Simulation summary

* reaction [CH3][N]1[SiH]2[N]([CH3])[C]12[CH3]* → [CH3][N]1[Si]2[N]([CH3])[C]12[CH3]* + H* on Ni/Si-terminated NiSi(010) (axes b < a < c): r2SCAN+rVV10//rev-vdW-DF2 (remark: the same calculation in rev-vdW-DF2 missed its lab check; it probably has a faster way to split) energy of the transition state relative to the gas-phase reactant -3.11 eV